formula & case & method & remark & C_Q(⁶⁷Zn) [MHz] & asymmetry parameter of the nuclear quadrupole interaction \\
\hline
amorphous InGaZnO4 & Zn atom (with a share of the trapped electrons; neighbours O at 1.98, 1.99 and 2.17 Å; nearest metal In at 2.57 Å; 1.68 Å from the defect) at an O vacancy (charge 0; the missing O was bonded to 3 In and 1 Zn; nearest metals In at 1.7 Å, Zn at 1.7 Å, In at 2.3 Å, In at 2.6 Å and Ga at 3.6 Å) & HSE06 on r2SCAN geometries & such values missed their lab check; a learned potential made the glass & 23.7 & 0.18 \\